First-principles data

crystal & symmetry & method & bulk modulus B [GPa] \\
\hline
orthorhombic Mg5In3 & Fmmm & r2SCAN+rVV10 & 48 \\
orthorhombic CaCd2 & Imma & r²SCAN & 42 \\
monoclinic Sc3Te2Se2 & C2/m & r2SCAN+rVV10 & 57 \\
InAlTe3 & Cc & r²SCAN & 23 \\
monoclinic La4CuO7 & C2/m & r2SCAN+rVV10 & 133 \\
Ni16MnSn15O48 & R3 & r2SCAN+U & 184 \\
cubic YZr3N4 & Pm-3m & r2SCAN+rVV10 & 243 \\
monoclinic Co23Rh24PtAs24 & Pm & r²SCAN & 197 \\